First-principles data

crystal  symmetry  system  theory  result
GaIn4Sb3As2  R3m  -  PBEsol  density of states within about 0.2 eV of the Fermi level 0.041 states/eV per atom
CSi3  P-6m2  -  SCAN  density of states within about 0.2 eV of the Fermi level 0.130 states/eV per atom
TiNb2  Fd-3m  on the lattice of TiW2  PBEsol  density of states within about 0.2 eV of the Fermi level 1.851 states/eV per atom; Drude plasma energy (mean over directions) 4.597 eV; resistivity times mean free path, ρλ (mean over directions) 6.695 10⁻¹⁶ Ω m²
TaMoCN  Imm2  -  r2SCAN+rVV10  density of states within about 0.2 eV of the Fermi level 0.046 states/eV per atom
Ni2TiP2  I4/mmm  on the lattice of ScNi2P2  LDA  density of states within about 0.2 eV of the Fermi level 0.482 states/eV per atom
SnSi3Ge4  P3m1  at 1.5 GPa  WC  density of states within about 0.2 eV of the Fermi level 0.108 states/eV per atom
SnNi6Sb  P-6m2  -  vdW-DF2  density of states within about 0.2 eV of the Fermi level 0.835 states/eV per atom; shear modulus (Hill average) 39.45 GPa; Young's modulus (Hill average) 106.6 GPa; elastic constant C11 176.5 GPa; elastic constant C12 86.51 GPa; elastic constant C13 90.02 GPa
SrMgPdGe2  I-4m2  +3% shear strain between [100] and [001]  LDA  density of states within about 0.2 eV of the Fermi level 0.343 states/eV per atom
Mn2ScSi2  I4/mmm  -  HSE06  density of states within about 0.2 eV of the Fermi level 0.242 states/eV per atom; spin polarisation near the Fermi level -23.73 %; largest spin moment on one atom 3.885 μB
SnAgAuPd  I-4m2  -  HSE06  density of states within about 0.2 eV of the Fermi level 0.284 states/eV per atom; mean Fermi velocity 12.04 10⁵ m/s
Y3SeS2  P-3m1  -  HSE06  density of states within about 0.2 eV of the Fermi level 0.424 states/eV per atom
CuTa  Cmcm  -  WC  density of states within about 0.2 eV of the Fermi level 0.686 states/eV per atom; mean Fermi velocity 4.035 10⁵ m/s